Simulation summary

When LuSbTeY (C2/m) is calculated with PET-OMAD-S (machine-learned potential) (remark: doubtful: the reference from which the result counts may be unsound), the energy of mixing from Y2SbTe and Lu2SbTe in the R-3m structure is 16.01 meV/atom.